DFT results

interstitial H near the SiO2 interfaces with the +c and −c polar faces of 4H-SiC (interface model 3) (1.7 Å into the 4H-SiC from interface 1, the Si face, (0001), of 4H-SiC against SiO2, bonded to 1 C at charge +1, bonded to 3 Si at charge -1) was studied in DFT-HSE06 (remark: one site in one model; a metastable level; this method missed its lab check; includes rebonding), where its ε_vert(+1 → 0) − E_VBM of 4H-SiC equals 3.03 eV, its E_rel (q: +1 → 0, after the vertical transition) equals 0.58 eV, its ε_vert(0 → +1) − E_VBM of 4H-SiC equals 1.69 eV, its E_rel (q: 0 → +1, after the vertical transition) equals 0.76 eV and its ΔQ = (Σ m_i ΔR_i²)^½ between charge states +1 and 0 equals 2.5 amu^½ Å.